DFT results

HISS predicts that an O vacancy with 2 N in place of 2 O beside it near the interface of amorphous SiO2 on β-Ga2O3(-201) (1.0 Å into β-Ga$_{2}$O$_{3}$ from interface 1) (remark: one site in one model; shallow levels aren't counted; probably a metastable form; a more oxidized form may be more stable) has a stable charge with the Fermi level at the VBM of β-Ga2O3 of 4 e.
r2SCAN gives an O vacancy near the amorphous Al$_{2}$O$_{3}$/β-Ga$_{2}$O$_{3}$($\bar{2}$01) interface (β-Ga$_{2}$O$_{3}$ side of interface 1, 3.3 Å deep, site bound to 3 Ga atoms) (remark: one site in one model; shallow levels aren't counted) a stable charge with the Fermi level at the VBM of β-Ga2O3 of 2 e and a stable charge with the Fermi level at the CBM of β-Ga2O3 of 0.00 e.